At the ωB97M-V/C-PCM//B3LYP-D4 level, the aqueous cleavage of the Si-O bond of Si(CH3)2-O in the ring Si(CH3)2O(SiH2O)2 (a cluster model of a low-k organosilicate) by F⁻ (3 further explicit waters, etchant at 1 mol/L, associative path) (remark: this method missed its lab check) shows an activation free energy at 25 °C (largest rise from the reactants or any earlier minimum) of 62.4 kJ mol⁻¹ and a log10 of the pseudo-first-order Eyring rate constant per bond in s⁻¹ at 25 °C and 1 mol/L etchant of 1.9. At the PBE0-D3(BJ)/SMD//B3LYP-D4 level, the wet chemical oxidation of the Ga-P bond in GaP (cluster model Ga(OH)2(H2O)-PH2) by aqueous Br2 (3 extra explicit H2O, [etchant] = 1 M, multistep oxidation pathway) (remark: this method missed its lab check; rough, as its top isn't a saddle; the metal has fewer neighbors than in many solids, so may react far more easily than its film; the metal may hold too few waters; ωB97M-V's barriers on metals are below measured ones) shows an activation free energy at 25 °C (largest rise from the reactants or any earlier minimum) of 12.3 kJ mol⁻¹ and a log10 of the pseudo-first-order Eyring rate constant per bond in s⁻¹ at 25 °C and 1 mol/L etchant of 10.6. At the PBE0-D3(BJ)/SMD//B3LYP-D4 level, the aqueous cleavage of the Sn-O bond of Sn(OH)3-OSn(OH)3 (a cluster model of SnO2) by acid hydrolysis with H3O⁺ (4 further explicit waters, etchant at 1 mol/L, hydrolysis) (remark: this method missed its lab check; the metal has fewer neighbors than in many solids, so may react far more easily than its film; the metal may hold too few waters; ωB97M-V's barriers on metals are below measured ones; forms with a further bridge, which can be much lower, were left out) shows an activation free energy at 25 °C (largest rise from the reactants or any earlier minimum) of 40.7 kJ mol⁻¹ and a log10 of the pseudo-first-order Eyring rate constant per bond in s⁻¹ at 25 °C and 1 mol/L etchant of 5.7. At the r2SCAN-D4/SMD//B3LYP-D4 level, the aqueous GeH2(OH)-TeGeH3 + HF reaction (Ge–Te cleavage, GeTe cluster model) (3 extra explicit H2O, [etchant] = 1 M, associative alternative to the lowest pathway found) (remark: this method missed its lab check) shows an activation free energy at 25 °C (largest rise from the reactants or any earlier minimum) of 56.8 kJ mol⁻¹. At the ωB97M-V/SMD//B3LYP-D4 level, the reaction of H3O⁺(aq) with the Al2O3 model cluster Al(OH)2(H2O)-OAl(OH)2(H2O) that hydrolyzes the Al–O bond (extra explicit H2O: 3, etchant: 1 mol/L, reaction type: hydrolysis) (remark: this method missed its lab check; the metal has fewer neighbors than in many solids, so may react far more easily than its film; the metal may hold too few waters; ωB97M-V's barriers on metals are below measured ones; forms with a further bridge, which can be much lower, were left out) shows an activation free energy at 25 °C (largest rise from the reactants or any earlier minimum) of 54.9 kJ mol⁻¹ and a log10 of the pseudo-first-order Eyring rate constant per bond in s⁻¹ at 25 °C and 1 mol/L etchant of 3.2. At the PBE0-D3(BJ)/SMD//B3LYP-D4 level, the aqueous Si(OSiH3)F2-OSiH3 + HF reaction (Si–O cleavage, SiO2 cluster model) (no further explicit waters, etchant at 1 mol/L, associative path) (remark: this method missed its lab check) shows an activation free energy at 25 °C (largest rise from the reactants or any earlier minimum) of 109.3 kJ mol⁻¹ and a log10 of the pseudo-first-order Eyring rate constant per bond in s⁻¹ at 25 °C and 1 mol/L etchant of -6.3. At the PBE0-D3(BJ)/SMD//B3LYP-D4 level, the aqueous cleavage of the Ga-O bond of Ga(OH)2(H2O)-OZn(OH)(H2O)2 (a cluster model of an oxide of In, Ga, Zn or Sn, such as IGZO or ITO) by HCl (3 further explicit waters, etchant at 1 mol/L, its parts already together, a path on which the metal first binds the new group) (remark: this method missed its lab check; the metal has fewer neighbors than in many solids, so may react far more easily than its film; the metal may hold too few waters; ωB97M-V's barriers on metals are below measured ones; forms with a further bridge, which can be much lower, were left out) shows an activation free energy at 25 °C (largest rise from the reactants or any earlier minimum) of 41.8 kJ mol⁻¹ and a log₁₀(k_TST/s⁻¹) per bond (25 °C, [preassociated etchant] = 1 M) of 5.5. At the r2SCAN-D4/SMD//B3LYP-D4 level, the aqueous cleavage of the Si-O bond of Si(OH)2-O in the ring Si(OH)2O(SiH2O)4 (a cluster model of SiO2) by OH⁻ (3 further explicit waters, etchant at 1 mol/L, associative path) (remark: this method missed its lab check) shows an activation free energy at 25 °C (largest rise from the reactants or any earlier minimum) of 61.9 kJ mol⁻¹ and a log10 of the pseudo-first-order Eyring rate constant per bond in s⁻¹ at 25 °C and 1 mol/L etchant of 2.0. According to ωB97M-V/C-PCM//B3LYP-D4, the aqueous cleavage of the Si-Si bond of Si(SiH3)F2-SiH3 (a cluster model of silicon) by F⁻ with NH4⁺ (3 further explicit waters, etchant at 1 mol/L, its parts already together, an alternative to the lowest path found, associative path) (remark: this method missed its lab check; rough, as a constrained structure stands in for a saddle) has an activation free energy at 25 °C (largest rise from the reactants or any earlier minimum) of 64.4 kJ mol⁻¹. According to ωB97M-V/C-PCM//B3LYP-D4, the wet chemical oxidation of the In-As bond in InAs (cluster model InCl2(H2O)-AsH2) by aqueous Br2 (one-step oxidation, [etchant] = 1 M, 3 extra explicit H2O) (remark: this method missed its lab check; rough, as its top isn't a saddle; the metal has fewer neighbors than in many solids, so may react far more easily than its film; the metal may hold too few waters; ωB97M-V's barriers on metals are below measured ones) has an activation free energy at 25 °C (largest rise from the reactants or any earlier minimum) of 17.4 kJ mol⁻¹ and a log10 of the pseudo-first-order Eyring rate constant per bond in s⁻¹ at 25 °C and 1 mol/L etchant of 9.8. According to ωB97M-V/SMD//B3LYP-D4, the aqueous cleavage of the Al-O bond of Al(OH)2(H2O)-OSi(OH)3 (a cluster model of a silicate of Al) by acid hydrolysis with H3O⁺ (extra explicit H2O: 3, etchant: 1 mol/L, reaction type: hydrolysis) (remark: this method missed its lab check; the metal has fewer neighbors than in many solids, so may react far more easily than its film; the metal may hold too few waters; ωB97M-V's barriers on metals are below measured ones; forms with a further bridge, which can be much lower, were left out) has an activation free energy at 25 °C (largest rise from the reactants or any earlier minimum) of 40.7 kJ mol⁻¹ and a log10 of the pseudo-first-order Eyring rate constant per bond in s⁻¹ at 25 °C and 1 mol/L etchant of 5.7. At the PBE0-D3(BJ)/SMD//B3LYP-D4 level, the H3PO4-aided reaction of Si(NH2)3-N(SiH3)2 (SiN cluster model) with liquid water to break the Si-N bond (3 extra explicit H2O, [etchant] = 1 M, associative alternative to the lowest pathway found) (remark: this method missed its lab check; ωB97M-V's Si-N barriers are far below those from measured etch rates) shows an activation free energy at 25 °C (largest rise from the reactants or any earlier minimum) of 91.8 kJ mol⁻¹. According to ωB97M-V/SMD//B3LYP-D4, aqueous-phase H3O⁺-mediated hydrolysis of the P–O linkage in phosphosilicate glass modeled as the PO(OH)2-OSi(OH)3 cluster (microsolvated by 3 extra waters, 1 mol/L etchant, associative route) (remark: this method missed its lab check; probably too high, as the hydronium must stay beside the bond) has an activation free energy at 25 °C (largest rise from the reactants or any earlier minimum) of 123.3 kJ mol⁻¹, a log10 of the pseudo-first-order Eyring rate constant per bond in s⁻¹ at 25 °C and 1 mol/L etchant of -8.8 and a common logarithm of the per-bond second-order rate constant k2 in L mol⁻¹ s⁻¹ (Eyring theory, 25 °C, infinite dilution) of -8.8. At the r2SCAN-D4/SMD//B3LYP-D4 level, aqueous-phase oxidation by the HO2⁻ anion of the Si–H bond in SiGe modeled as a Si(GeH3)F2–H cluster (3 extra explicit H2O, [etchant] = 1 M, multistep oxidation pathway) (remark: this method missed its lab check) shows an activation free energy at 25 °C (largest rise from the reactants or any earlier minimum) of 26.6 kJ mol⁻¹ and a log10 of the pseudo-first-order Eyring rate constant per bond in s⁻¹ at 25 °C and 1 mol/L etchant of 8.1. At the ωB97M-V/SMD//B3LYP-D4 level, the aqueous cleavage of the Ga-O bond of Ga(OH)2(H2O)-OIn(OH)2(H2O) (a cluster model of an oxide of In, Ga, Zn or Sn, such as IGZO or ITO) by F⁻ (pathway with the entering group first bound to the metal, at 1 M etchant with 3 more explicit waters) (remark: this method missed its lab check; the metal has fewer neighbors than in many solids, so may react far more easily than its film; the metal may hold too few waters; ωB97M-V's barriers on metals are below measured ones; forms with a further bridge, which can be much lower, were left out) shows an activation free energy at 25 °C (largest rise from the reactants or any earlier minimum) of 26.0 kJ mol⁻¹ and a log10 of the pseudo-first-order Eyring rate constant per bond in s⁻¹ at 25 °C and 1 mol/L etchant of 8.2. According to ωB97M-V/SMD//B3LYP-D4, the F⁻-induced scission of the Sn–O bond of Sn(OH)3-OSi(OH)3 (a model cluster for Sn silicate) in water (pathway with the entering group first bound to the metal, at 1 M etchant with 3 more explicit waters) (remark: this method missed its lab check; the metal has fewer neighbors than in many solids, so may react far more easily than its film; the metal may hold too few waters; ωB97M-V's barriers on metals are below measured ones; forms with a further bridge, which can be much lower, were left out) has an activation free energy at 25 °C (largest rise from the reactants or any earlier minimum) of 35.7 kJ mol⁻¹ and a log10 of the pseudo-first-order Eyring rate constant per bond in s⁻¹ at 25 °C and 1 mol/L etchant of 6.5. According to ωB97M-V/C-PCM//B3LYP-D4, the aqueous cleavage of the Ge-Ge bond of Ge(GeH3)2F-GeH3 (a cluster model of germanium) by water (3 further explicit waters, in pure water, an alternative to the lowest path found, direct path with no adduct) (remark: this method missed its lab check; ωB97M-V's barriers for Ge and SiGe are far above those from measured etch rates) has an activation free energy at 25 °C (largest rise from the reactants or any earlier minimum) of 164.4 kJ mol⁻¹. At the PBE0-D3(BJ)/SMD//B3LYP-D4 level, the breaking of the Si-C bond by H2O attack on SiF3-CH3 (a molecular model of low-k organosilicate) in aqueous media (no further explicit waters, etchant at 1 mol/L, direct path with no adduct) (remark: this method missed its lab check) shows an activation free energy at 25 °C (largest rise from the reactants or any earlier minimum) of 187.2 kJ mol⁻¹ and a base-10 logarithm of the per-bond Eyring rate (s⁻¹) in neat water at 25 °C of -20.0. According to ωB97M-V/C-PCM//B3LYP-D4, the reaction of HCl with GeF3–OSiH3 (model compound for oxidized SiGe) that cleaves the Ge–O linkage in aqueous solution (with 3 extra waters treated explicitly, 1 mol L⁻¹ preassembled etchant, via an associative path other than the lowest path identified) (remark: this method missed its lab check; rough, as a constrained structure stands in for a saddle) has an activation free energy at 25 °C (largest rise from the reactants or any earlier minimum) of 45.6 kJ mol⁻¹. At the PBE0-D3(BJ)/SMD//B3LYP-D4 level, the aqueous cleavage of the Si-O bond of Si(OH)-O at a corner of the cage Si4O6, whose other corners bear H (a cluster model of SiO2) by HF (microsolvated by 3 extra waters, 1 mol/L etchant, associative route) (remark: this method missed its lab check) shows an activation free energy at 25 °C (largest rise from the reactants or any earlier minimum) of 44.6 kJ mol⁻¹ and a log10 of the pseudo-first-order Eyring rate constant per bond in s⁻¹ at 25 °C and 1 mol/L etchant of 5.0. According to PBE0-D3(BJ)/SMD//B3LYP-D4, the aqueous cleavage of the Si-O bond of SiF3-OB(OH)3⁻ (a cluster model of borosilicate glass) by F⁻ (microsolvated by 3 extra waters, 1 mol/L etchant, associative route) (remark: this method missed its lab check; continuum solvation is poor at so high a charge) has an activation free energy at 25 °C (largest rise from the reactants or any earlier minimum) of 49.1 kJ mol⁻¹ and a log10 of the pseudo-first-order Eyring rate constant per bond in s⁻¹ at 25 °C and 1 mol/L etchant of 4.2. At the ωB97M-V/C-PCM//B3LYP-D4 level, the cleavage of the Si–O bond by aqueous OH⁻ in the Si(OH)2F-OSiH3 cluster model of SiO2 (microsolvated by 2 extra waters, 1 mol/L etchant, associative route) (remark: this method missed its lab check) shows an activation free energy at 25 °C (largest rise from the reactants or any earlier minimum) of 50.8 kJ mol⁻¹ and a log10 of the pseudo-first-order Eyring rate constant per bond in s⁻¹ at 25 °C and 1 mol/L etchant of 3.9. At the LC-ωPBE-D3(BJ)/SMD//B3LYP-D4 level, Si–N bond cleavage in the silicon oxynitride cluster model Si(OSiH3)2(OH)-NHSiH3 by HF2⁻ in aqueous solution (microsolvated by 3 extra waters, 1 mol/L etchant, associative route) (remark: this method missed its lab check; a lower path may exist; ωB97M-V's Si-N barriers are far below those from measured etch rates) shows an activation free energy at 25 °C (largest rise from the reactants or any earlier minimum) of 64.2 kJ mol⁻¹ and a log10 of the pseudo-first-order Eyring rate constant per bond in s⁻¹ at 25 °C and 1 mol/L etchant of 1.5. According to ωB97M-V/SMD//B3LYP-D4, the aqueous cleavage of the Si-O bond of Si(OH)3-OAl(OH)3⁻ (a cluster model of a silicate of Al) by HF with H3O⁺ (explicit solvation by 3 extra waters, 1 molar etchant in preassociated form, associative channel) (remark: this method missed its lab check; the metal has fewer neighbors than in many solids, so may react far more easily than its film; the metal may hold too few waters; forms with a further bridge, which can be much lower, were left out) has an activation free energy at 25 °C (largest rise from the reactants or any earlier minimum) of 49.5 kJ mol⁻¹ and a log₁₀(k_TST/s⁻¹) per bond (25 °C, [preassociated etchant] = 1 M) of 4.1.